DFT results

- monoclinic Ag2CdGeSe4 [#7]: HSE06 with spin-orbit coupling calculated band gap E_g 1.17 eV
- tetragonal TaMnGa4Al2 [#129]: r2SCAN calculated band gap E_g 0.00 eV
- Lu15AgBi16O48 [P1]: HSEsol calculated band gap E_g 2.13 eV
- orthorhombic Ge3SeS2 [#62]: HSE06 calculated band gap E_g 0.17 eV